Computed values

| Formula | Space group | Theory | Enthalpy of formation [eV atom⁻¹] |
|---|---|---|---|
| tetragonal Cr<sub>3</sub>VN | No. 129 | DFT-r2SCAN | -0.49 |